First-principles data

* 3R-Lu₂CCl₂: HSE06 hybrid DFT calculated least direct gap 1.85 eV
* tetragonal Ru₂ZrEr(001) surface (P4/mmm): PET-MAD, on a structure that it relaxed and DFT didn't adsorption energy of N by a learned potential, which relaxed the structure -0.70 eV
* Rh on H on 2-plane AlP on GaP(110): DFT (PBEsol) log10 of the density of mid-gap states 13.32 per eV and cm², work of separation 2.39 J/m²
* Ir (fcc): PBE surface energies in the Wulff construction share of {100} facets 11.1 %, share of the leading facets 79.3 %
* Th3N3Te2 (I4/mmm), (001) surface: r2SCAN+rVV10 work function 6.43 eV
* tetragonal Pt₂Hf (I4/mmm): r2SCAN meta-GGA energy of formation -1.13 eV/atom
* tetragonal ZnCa₂ (I4/mmm): r2SCAN meta-GGA energy of formation -0.17 eV/atom
* 60 nm of Ge with 4×10²⁰ cm⁻³ Ga on 1×10¹⁷ cm⁻³ P, after 0.003 s at 850 °C: VASP (PBE) active dopant at the surface 37.8 10¹⁹ cm⁻³